* 4H-SiC [P63mc], vanadium (V, which isn't a vacancy) on Si's site next to interstitial C, 4H polytype, charge +1, spin 1, on the quasi-cubic site of Si, about C3v symmetry, nucleus: Si with 4 C at 1.85 to 1.96 Å and 1 V at 2.58 Å, 2.58 Å from the atom with the most spin, mean of 3 alike: HSE06 (remark: the ground state is unsure; the isotropic part lacks core polarization) principal ²⁹Si hyperfine value (smallest in size) -8.55 MHz, principal ²⁹Si hyperfine value (middle in size) -8.91 MHz, principal ²⁹Si hyperfine value (largest in size) -13.3 MHz
* elemental silicon, Mgᵢ defect, charge +1, spin 1/2, about Td symmetry, nucleus: Si with 4 Si at 2.34 to 2.44 Å and 1 Mg at 2.50 Å, 2.5 Å from the atom with the most spin, mean of 4 alike: HSE06 (remark: probably depends on the cell's size; sensitive to the k-mesh; the isotropic part lacks core polarization) principal ²⁹Si hyperfine value (smallest in size) -32.5 MHz, principal ²⁹Si hyperfine value (middle in size) -33.9 MHz, principal ²⁹Si hyperfine value (largest in size) -33.9 MHz